formula	space group	system	functional	remark	activation energy of diffusion with equilibrium vacancies [eV]	activation energy of diffusion at a fixed vacancy concentration [eV]
Au	Fm-3m	vacancy-assisted Hf migration, on the Au sublattice, in a pair with one Au vacancy	PBEsol on r2SCAN geometries	the same calculation in r2SCAN missed its lab check on differences between solutes	2.13	1.47